DFT results

a mean-field microkinetic model on optB88-vdW//rev-vdW-DF2 (worse than guessing on published processes) predicts that the thermal ALD cycle Ru(Me-amd)2(CO)<sub>2</sub> / purge / HCOOH / purge for Ru on Ru(10-15) (doses: 10 Pa for 2 s then 100 Pa for 10 s, with 5 s purges, Me-amd: N,N'-dimethylacetamidinate) (remark: this model missed its lab check; every site acts as a step edge in the model; the precursor already loosens a ligand as it lands; the model has no sink for the precursor's carbon, so any that stays limits growth; no growth of Ru, with solid C favoured; that may be false, as this functional puts deposition too far uphill; a gap in growth may be false, as a full layer can jam in the model) has a net growth per cycle (GPC) of Ru at 100 °C of 0.00 atoms/nm².